DFT results

* CrSbF6 in R-3, +4.5% shear strain between [1-100] and [0001]: PBEsol net magnetization 0.38 μB/atom
* Hf2TiMnAl3 in P6mm: HSE06 (remark: doubtful) net magnetization 0.31 μB/atom